First-principles data

Crystal & Space group & Functional & Theoretical E_gap [eV] \\
\hline
K2AgCoH6 & P-3m1 & optB88-vdW & 1.60 \\